Computed values

BLYP run on Au1 Ge2 Sr1 [Cmcm], ε_biax = +2% in the (001) plane finished: electronic density of states near the Fermi level (within about 0.2 eV) = 0.355 states/eV per atom
DFT (PBEsol) run on LuPt2Ni [P4/mmm] finished: cell parameter a = 3.951 Å, lattice constant c = 3.946 Å, calculated density = 16.82 g cm⁻³, mean nearest-neighbor separation = 2.792 Å
DFT (PBEsol) run on Bi2 Se3 [R-3m] finished: ΔE_f = 0.0 eV atom⁻¹; vs observed: formation enthalpy = -139.95 kJ/mol
r²SCAN+D3(BJ) run on Ag2 Mg1 Se4 Ti1 [I-4] finished: calculated direct gap E_g,dir = 1.700 eV
DFT (PBEsol) run on Al1 Ni1 Pb1 [F-43m] finished: average volume per atom = 18 Å3/atom
DFT (PBEsol) run on In4 N1 Sb3 [P3m1] (remark: doubtful: the cell is unstable against strain in DFT) finished: C11 = 48.64 GPa, C12 = 49.22 GPa, C13 = 35.21 GPa, C33 = 94.76 GPa, C44 = 15.56 GPa
TASK run on Bi1 P1 S4 Te2 [P1] (remark: doubtful) finished: direction-averaged hole mass m_h (harmonic mean) = 1.314 m_0
hybrid DFT (HSE06) run on Be1 Hg2 S5 Zn2 [C2221] finished: calculated direct gap E_g,dir = 1.779 eV
WC run on Ca1 I4 Tl2 [C2/m] finished: direction-averaged hole mass m_h (harmonic mean) = 1.658 m_0
hybrid DFT (HSE06) run on Mn1 P1 Pd1 [P-62m], parallel spins finished: calculated band gap E_g = 0.0 eV
DFT (LDA) run on Ca1 La1 Te4 Y2 [P2/m] finished: electronic density of states near the Fermi level (within about 0.2 eV) = 0.550 states/eV per atom
DFT (PBEsol) run on Al6 Ni1 Ru3 [Amm2] finished: cell parameter a = 4.316 Å, cell length b = 4.315 Å, lattice constant c = 14.27 Å, calculated density = 6.549 g cm⁻³, mean nearest-neighbor separation = 2.519 Å
HLE17 run on CaNiO3 [P63mc] finished: direction-averaged hole mass m_h (harmonic mean) = 1.989 m_0
LAK run on Ba2 Cu1 Fe1 O3 S1 [P4/nmm], ε_biax = -3.6% in the (100) plane, all other strains zero finished: electronic density of states near the Fermi level (within about 0.4 eV) = 0.082 states/eV per atom, spin polarization near E_F = -27.83 %, maximum local spin moment = 4.052 Bohr magnetons
DFT (LDA) run on Mn1 N1 S1 Sc1 [P4/mmm] finished: electronic density of states near the Fermi level (within about 0.2 eV) = 0.482 states/eV per atom, mean magnitude of the group velocity on the Fermi surface = 5.072 10⁵ m/s, spin polarization near E_F = -38.65 %, maximum local spin moment = 2.934 Bohr magnetons
r²SCAN+rVV10 run on Nb1 S3 Se1 Sn1 [Pm] finished: electronic density of states near the Fermi level (within about 0.2 eV) = 0.418 states/eV per atom